DFT results

AlOs (Pm-3m), one He atom captured by the Al monovacancy by r2SCAN+rVV10 on rescaled r2SCAN geometries (remark: not checked against measurements; the lone vacancy reconstructs, with one Os atom moved from its own site to a site of Al) → log₁₀ cv for 50% He trapping at 100 °C (cv in vacancies per host atom) -44.5, log₁₀ cv for 50% He trapping at 400 °C (cv in vacancies per host atom) -24.6, log₁₀ cv for 50% He trapping at 800 °C (cv in vacancies per host atom) -15.4
trinickel silicide (Pm-3m), one He atom captured by the Si monovacancy by PBEsol on rescaled r2SCAN geometries (remark: not checked against measurements) → log₁₀ cv for 50% He trapping at 100 °C (cv in vacancies per host atom) -46.6, log₁₀ cv for 50% He trapping at 400 °C (cv in vacancies per host atom) -25.8, log₁₀ cv for 50% He trapping at 800 °C (cv in vacancies per host atom) -16.3
RuO2 (P42/mnm), He trapped at a vacancy of O by r2SCAN+rVV10 on rescaled r2SCAN geometries (remark: not checked against measurements; run without spin, though r2SCAN would give the crystal moments; it has a very soft mode at the vacancy, so its vibrations are rough) → log₁₀ cv for 50% He trapping at 100 °C (cv in vacancies per host atom) -20.3, log₁₀ cv for 50% He trapping at 400 °C (cv in vacancies per host atom) -11.7, log₁₀ cv for 50% He trapping at 800 °C (cv in vacancies per host atom) -7.7